First-principles data

crystal & space group & system & functional & result \\
\hline
ZrB$_{3}$ & P$\bar{3}$m1 & - & DFT (r2SCAN) & cell volume per atom 9.5 Å^3/atom \\
HgAs$_{2}$ & P4$_{1}$2$_{1}$2 & (001) slab & DFT (r2SCAN) & surface energy γ 0.25 J m⁻² \\
Ti$_{2}$V$_{2}$C$_{7}$S$_{8}$ & P3 & j: 0.2, double counting: fixed, bands: r2scan, kelvin: 600 & r2SCAN+DMFT at 600 K with J = 0.2 eV and a fixed double counting, paramagnetic & DMFT spectral gap in the paramagnetic state 0.0 eV; DFT+DMFT mass enhancement factor 1.27; DMFT-calculated electronic heat capacity coefficient per f.u. 25.3 mJ/(mol K²); maximum single-axis long-lived local moment of the paramagnetic phase from DMFT 0.30 Bohr magnetons; largest instantaneous local magnetic moment along one axis from DMFT 1.63 Bohr magnetons \\
Hg$_{4}$PoTe$_{3}$ & I$\bar{4}$2m & - & r2SCAN+rVV10 & cell volume per atom 35.5 Å^3/atom \\
Co$_{3}$Si & P6$_{3}$/mmc & (20$\bar{2}$1) slab & DFT (r2SCAN) & surface energy γ 2.02 J m⁻² \\
BiMoSbSe$_{5}$ & Pbam & - & r2SCAN+rVV10 & largest atomic magnetic moment 1.13 Bohr magnetons; saturation magnetic polarisation J$_{s}$ 0.00 T; abs(P(E$_{F}$)) 0.00 %; FM stabilisation energy against the most favourable competing order -11 meV per magnetic atom \\
Cs$_{5}$Se$_{2}$I & I4/mcm & - & diffusion Monte Carlo on cohesion (with LDA's fixed nodes, against r2SCAN) & cohesive energy correction ΔE$_{coh}$ from diffusion quantum Monte Carlo 0.12 eV per atom \\
MoTe & C2/m & - & DFT (r2SCAN) & density ρ 6.63 g/cm3; E$_{compound}$ − E$_{competing}$ phases -16 meV per atom; atomization energy per atom 4.23 eV per atom; density of states at the Fermi level 0.37 per eV per atom \\
Cr5VO10 & P1 & - & r2SCAN+U & cell volume per atom 10.0 Å^3/atom \\
CdOI$_{2}$ & C2/c & - & r2SCAN+rVV10 & E$_{f}$ -0.64 eV per atom \\
SrLa$_{3}$SbSe$_{4}$ & Pnma & - & DFT (r2SCAN) & magnetic moment 0.00 μB/atom \\
Mn$_{3}$Pd & P4/mmm & - & DFT (r2SCAN) & cell volume per atom 14.8 Å^3/atom \\
HfTiSbSe$_{6}$ & C2/m & - & r2SCAN+rVV10 & cell volume per atom 25.5 Å^3/atom \\
VCrB$_{2}$ & Amm2 & - & DFT (r2SCAN) & B$_{0}$ 303 GPa \\
BiThPaO$_{6}$ & Imm2 & (110) slab & DFT (r2SCAN) & surface energy γ 0.73 J m⁻² \\
Mg$_{2}$OF$_{2}$ & R$\bar{3}$m & - & hybrid DFT (HSE06) & calculated band-gap energy 7.06 eV \\